Simulation summary

compound & case & method & remark & result \\
\hline
amorphous Ga-Zn-O with Ga:Zn = 1:1 & Zn atom (bonded to 4 O at 1.91 to 2.08 Å), no defects, quench #4 & r²SCAN & such values missed their lab check; a learned potential made the glass & ⁶⁷Zn quadrupole coupling constant (C_Q) 22.7 MHz; ηQ 0.30 \\
amorphous In-Zn-O with In:Zn = 1:3 & Zn atom (bonded to 4 O at 1.98 to 2.04 Å), no defects, quench #6 & HSE06 on r²SCAN geometries & such values missed their lab check; a learned potential made the glass & ⁶⁷Zn quadrupole coupling constant (C_Q) 17.8 MHz \\
amorphous Ga-Zn-O with Ga:Zn = 1:5 & Zn atom (bonded to 4 O; 2.46 Å from the defect) at interstitial H (charge +1; as a hydroxyl; nearest metals Zn at 2.5 Å, Ga at 2.5 Å, Zn at 2.5 Å, Zn at 2.6 Å and Zn at 2.7 Å) & HSE06 on r²SCAN geometries & such values missed their lab check; a learned potential made the glass & ⁶⁷Zn quadrupole coupling constant (C_Q) 25.0 MHz \\
non-crystalline In–Ga–Zn oxide with [In]:[Ga]:[Zn] = 2:1:2 & Zn atom (bonded to 4 O; 2.61 Å from the defect) at an O vacancy (charge 0; the missing O was bonded to 1 In, 1 Ga and 1 Zn; nearest metals Ga at 1.7 Å, Zn at 1.8 Å, Zn at 2.6 Å, In at 2.9 Å and Ga at 3.7 Å) & r²SCAN & such values missed their lab check; a learned potential made the glass & ⁶⁷Zn quadrupole coupling constant (C_Q) 21.2 MHz; ηQ 0.50 \\
amorphous In-Zn-O with In:Zn = 1:5 & Zn atom (bonded to 4 O at 1.98 to 2.04 Å), no defects, quench #3 & HSE06 on r²SCAN geometries & such values missed their lab check; a learned potential made the glass & ⁶⁷Zn quadrupole coupling constant (C_Q) 22.1 MHz \\
non-crystalline In–Ga–Zn oxide with [In]:[Ga]:[Zn] = 1:3:6 & Zn atom (bonded to 4 O; 2.82 Å from the defect) at interstitial H (charge -1; as H on metal; nearest metals Zn at 1.6 Å, Zn at 1.7 Å, Zn at 2.8 Å, Zn at 2.8 Å and Ga at 2.9 Å) & r²SCAN & such values missed their lab check; a learned potential made the glass; usually not the lowest form at this charge; includes a lasting rearrangement of the glass & ⁶⁷Zn quadrupole coupling constant (C_Q) 25.8 MHz; ηQ 0.77 \\
amorphous In-Zn-O with In:Zn = 1:2 & Zn atom (bonded to 4 O at 1.96 to 2.04 Å), no defects, quench #6 & r²SCAN & such values missed their lab check; a learned potential made the glass & ⁶⁷Zn quadrupole coupling constant (C_Q) -6.5 MHz; ηQ 0.26 \\
amorphous Ga-Zn-O with Ga:Zn = 1:2 & Zn atom (bonded to 4 O; 3.82 Å from the defect) at interstitial H (charge +1; as a hydroxyl; nearest metals Zn at 2.3 Å, Zn at 2.4 Å, Ga at 2.5 Å, Zn at 2.5 Å and Zn at 2.5 Å) & HSE06 on r²SCAN geometries & such values missed their lab check; a learned potential made the glass & ⁶⁷Zn quadrupole coupling constant (C_Q) 29.7 MHz \\
InGaZnO4 in a low-density amorphous state at 5.24 g/cm³ & Zn atom (with a share of the trapped electrons; neighbours O at 1.89 and 1.95 Å; nearest metal Zn at 2.56 Å; 1.77 Å from the defect) at an O vacancy with one H 3.7 Å away (charge -1; as H on metal; the missing O was bonded to 1 In and 2 Zn; the metals nearest to the vacant site are In at 1.7 Å, Zn at 1.8 Å, Zn at 1.9 Å, Zn at 2.5 Å and Zn at 3.2 Å) & LAK on r²SCAN geometries & such values missed their lab check; a learned potential made the glass; metals trap two of the electrons, and in HSE06 such forms are almost never as stable as charge +1 & ⁶⁷Zn quadrupole coupling constant (C_Q) 47.0 MHz; ηQ 0.33 \\
non-crystalline In–Ga–Zn oxide with [In]:[Ga]:[Zn] = 1:2:1 & Zn atom (bonded to 4 O and 1 H; to 4 O without the defect; 2.20 Å from the defect) at an O vacancy holding two H (charge 0; as two H on metals; the missing O was bonded to 2 Ga and 1 Zn; nearest metals Ga at 1.7 Å, Zn at 2.6 Å, Ga at 2.6 Å, Ga at 3.1 Å and Ga at 3.1 Å) & HSE06 on r²SCAN geometries & such values missed their lab check; a learned potential made the glass; includes a lasting rearrangement of the glass; the sign means little, as η is near 1 & ⁶⁷Zn quadrupole coupling constant (C_Q) -35.1 MHz \\
non-crystalline In–Ga–Zn oxide with [In]:[Ga]:[Zn] = 1:1:4 & Zn atom (bonded to 5 O; to 4 O without the defect; 2.64 Å from the defect) at interstitial H (charge -1; as a hydroxyl; nearest metals Ga at 2.5 Å, Zn at 2.6 Å, Zn at 2.6 Å, Zn at 2.9 Å and Ga at 2.9 Å) & LAK on r²SCAN geometries & such values missed their lab check; a learned potential made the glass; it may ionize in a larger cell; metals trap two of the electrons, and in HSE06 such forms are almost never as stable as charge +1; the sign means little, as η is near 1 & ⁶⁷Zn quadrupole coupling constant (C_Q) 19.8 MHz \\
amorphous In-Zn oxide (In:Zn = 1:1) & Zn atom (bonded to 4 O at 1.93 to 2.08 Å), defect-free, quenched sample 5 & HSE06 on r²SCAN geometries & such values missed their lab check; a learned potential made the glass & ⁶⁷Zn quadrupole coupling constant (C_Q) -17.9 MHz \\